{"compound": "CSi2O6", "space_group": "C222", "method": "DFT-PBEsol", "formation energy [eV/atom]": -2.18}
{"compound": "Zr₂GeO₃", "space_group": "P-6m2, #187", "method": "MACE-MPA-0 (machine-learned potential)", "remark": "doubtful: it relaxed to a cell whose proportions differ from the given one's by over 8%", "volume [Å³/atom]": 16.0}
{"compound": "half-Heusler TbNiSb", "method": "DFT-PBEsol", "Poisson's ratio (Hill average)": 0.256, "longitudinal speed of sound in a polycrystal [km/s]": 4.380, "transverse speed of sound in a polycrystal [km/s]": 2.510, "elastic Debye temperature [K]": 302.9}
{"compound": "tin zirconium titanium oxide SnZrTi₂O₈", "space_group": "Pmm2, #25", "system": "3 GPa", "method": "SevenNet-l3i5 (machine-learned potential)", "volume [Å³/atom]": 10.9}
{"compound": "Ni4SiGe3", "space_group": "Pm", "system": "+2% biaxial strain in the (001) plane", "method": "DFT-PBEsol", "density of states within about 0.2 eV of the Fermi level [states/eV per atom]": 0.273, "energy relative to the unstrained cell [meV/atom]": 7.425, "mean in-plane stress, positive in tension [GPa]": 4.492}
{"compound": "ordered Hf₀.₂₅Zr₀.₇₅S₂", "space_group": "Cmmm, #65", "method": "DFT (r2SCAN)", "density [g/cm³]": 4.849, "mean distance to the nearest neighbour [Å]": 2.667, "lattice constant b [Å]": 12.50, "mean distance from the S site to its 4 nearest neighbours [Å]": 2.703}
{"compound": "In8As5Sb3", "space_group": "Pm", "method": "DFT-PBE", "volume [Å³/atom]": 32.2}
{"compound": "silver lithium calcium sulfide AgLiCaS₂", "space_group": "I-4m2, #119", "method": "DFT (r2SCAN)", "calculated smallest direct gap [eV]": 1.467}
{"compound": "Ga₃PAs₂", "space_group": "Imm2, #44", "method": "DFT-PBE", "calculated band gap [eV]": 0.54}
{"compound": "IrNiSi", "space_group": "F-43m", "method": "DFT-PBE", "volume [Å³/atom]": 14.3}
{"compound": "hafnium zirconium molybdenum oxide HfZr₂MoO₈", "space_group": "P-4m2, #115", "method": "DFT-PBE", "volume [Å³/atom]": 11.0}
{"compound": "V6PN2", "space_group": "P312", "method": "DFT (LDA)", "lattice constant a [Å]": 5.102, "lattice constant c [Å]": 4.499, "density [g/cm³]": 5.971, "mean distance to the nearest neighbour [Å]": 1.999}